DFT (LDA) run on Sc6S5 [No. 12], neutral sulfur self-interstitial, calculated in a cell of 33 atoms finished: density of states N(E) averaged over approximately E_F ± 0.4 eV = 0.532 states/eV per atom
DFT-PBEsol run on Al3Zn9Mo2 [No. 164], neutral antisite zinc on the molybdenum sublattice, calculated in a cell of 42 atoms (remark: doubtful: the average over energy may be far from the value at the Fermi level itself, and can even change the other way) finished: density of states N(E) averaged over approximately E_F ± 0.4 eV = 0.271 states/eV per atom